Computed values

Within transition-state theory on r²SCAN+rVV10 (no better than guessing on published processes), the initial uptake of (benzene)(1,3-cyclohexadiene)ruthenium after the inhibitor bis(dimethylamino)dimethylsilane (100 Pa; a full layer wherever it stays) on bare TiN(100) vs. a-SiO2, σ(OH) = 4.1 nm⁻² (P_prec = 10 Pa) (remark: this method missed its lab check on sticking probabilities; first steps on ideal surfaces, not a film's selectivity; one patch of a glass that a learned potential made; the limits are for a further step that takes 1 s or no time; the slab has a lower form; this approach missed its lab check on selectivity; uptake on SiO2 is rough; uptake on TiN(100) is rough) is found to have a lower-bound estimate of the decadic logarithm of the uptake-rate ratio of TiN(100) to SiO2 at 150 °C of 6.1, a lower-bound estimate of the decadic logarithm of the uptake-rate ratio of TiN(100) to SiO2 at 250 °C of 5.0, a lower-bound estimate of the decadic logarithm of the uptake-rate ratio of TiN(100) to SiO2 at 350 °C of 17.7, an upper-bound log10 uptake-rate ratio TiN(100)/SiO2 at 150 °C of 10.6, an upper-bound log10 uptake-rate ratio TiN(100)/SiO2 at 250 °C of 11.3 and an upper-bound log10 uptake-rate ratio TiN(100)/SiO2 at 350 °C of 25.3.
the second transition state in the aqueous cleavage of the Si-C bond of Si(OH)2F-CH3 (a cluster model of a low-k organosilicate) by HF (3 further explicit waters, etchant at 1 mol/L, associative path; at this point: Si-C breaks and 2 H transfers) was studied in B3LYP-D4/C-PCM, where its internuclear distance of the scissile Si–C bond to the leaving group equals 2.050 angstrom and its magnitude of the imaginary wavenumber equals 1262 1/cm.